Compound; Symmetry; System; Functional; Remark; Result
ScTiNi2; P4/mmm; (110) surface, 6.4 Å film; BEEF-vdW; -; density of states within about 0.2 eV of the Fermi level 0.823 states/eV per atom
Ca2MgAu(110); P4/mmm; 10.2 Å thick; SG4; doubtful; density of states within about 0.2 eV of the Fermi level 0.828 states/eV per atom
NbIr; -; (001) slab, ~10 Å thick; HSE06; -; density of states within about 0.2 eV of the Fermi level 0.558 states/eV per atom
Ni3Bi2Te2; C2/m; (110) surface, 11.3 Å film; HSE06; -; density of states within about 0.2 eV of the Fermi level 0.376 states/eV per atom
TaWS2Se2; Cm; 2D sheet, 2-layer; r2SCAN+D3(BJ); -; density of states within about 0.2 eV of the Fermi level 0.430 states/eV per atom
TiPSe; -; (001) slab, slab thickness of about 12 Å, indexed in the ordered cell, Se atoms nearest the surface replaced with S; r2SCAN; -; density of states within about 0.2 eV of the Fermi level 0.407 states/eV per atom
Zn6InGa8(0001); R-3; 9.4 Å thick; r2SCAN; -; density of states within about 0.2 eV of the Fermi level 0.371 states/eV per atom
Sc3MnC3; Cmcm; (001) surface, 9.3 Å film; HSE06; -; density of states within about 0.2 eV of the Fermi level 0.345 states/eV per atom
Ru2IrO6; -; (0001) film, about 8 Å thick ({111} on the underlying cubic axes), with Se for the outermost O; HSE06; doubtful: the cells may be in different spin or electronic states, so their differences needn't come from the stated change; "density of states within about 0.2 eV of the Fermi level 0.189 states/eV per atom; spin polarisation near the Fermi level -99.45 %"
LaRuPdSi2(100); I-4m2; 12.3 Å thick; HSE06; -; density of states within about 0.2 eV of the Fermi level 0.295 states/eV per atom
CaSc2Zn9(100); C2/m; 4.3 Å thick; r2SCAN+D3(BJ); -; density of states within about 0.2 eV of the Fermi level 0.830 states/eV per atom
Au3Ag2In4; P3m1; -; r2SCAN; doubtful; density of states within about 0.2 eV of the Fermi level 0.333 states/eV per atom
La2Au4Ag3; -; (001) film, about 7 Å thick (on the ordered crystal's own axes), with Zn for the outermost Au; vdW-DF3-opt1; -; density of states within about 0.2 eV of the Fermi level 0.841 states/eV per atom
BaCuZn2; R-3m; -; PBEsol; -; "density of states within about 0.2 eV of the Fermi level 0.658 states/eV per atom; mean Fermi velocity 5.067 10⁵ m/s; shear modulus (Hill average) 16.35 GPa; Young's modulus (Hill average) 44.05 GPa; elastic constant C11 105.1 GPa; elastic constant C12 39.08 GPa"
B2 zirconium cobalt(110); Pm-3m; 6.7 Å thick; PBEsol; not the ground state; "density of states within about 0.2 eV of the Fermi level 0.733 states/eV per atom; spin polarisation near the Fermi level -0.89 %; largest spin moment on one atom 0.183 μB"
La4YAu5; P4/mmm; (110) surface, 5.2 Å film; r2SCAN; -; density of states within about 0.2 eV of the Fermi level 1.022 states/eV per atom
Ta4Mo3(001); C2/m; 14.1 Å thick; r2SCAN; -; density of states within about 0.2 eV of the Fermi level 0.903 states/eV per atom
CaZn2AlSi(100); I-4m2; 6.0 Å thick; HSE06; -; density of states within about 0.2 eV of the Fermi level 0.386 states/eV per atom
ordered Hf0.5Ti0.5Ge2; C2/m; -; SOGGA; -; density of states within about 0.2 eV of the Fermi level 0.534 states/eV per atom
La3B2N4(100); Immm; 3.6 Å thick; N12; -; density of states within about 0.2 eV of the Fermi level 0.497 states/eV per atom
BaAu2GaAl(100); P4/nmm; 9.2 Å thick; HISS; -; density of states within about 0.2 eV of the Fermi level 0.550 states/eV per atom
YNi4Ga2Al(10-10); R-3m; 5.8 Å thick; PBEsol; doubtful; density of states within about 0.2 eV of the Fermi level 0.746 states/eV per atom
Y3CuAl3Si2; P-62m; (10-10) surface, 11.9 Å film; HSE06; doubtful; density of states within about 0.2 eV of the Fermi level 0.401 states/eV per atom
YAu2Al2; I4/mmm; (100) surface, 4.1 Å film; LDA; -; density of states within about 0.2 eV of the Fermi level 1.153 states/eV per atom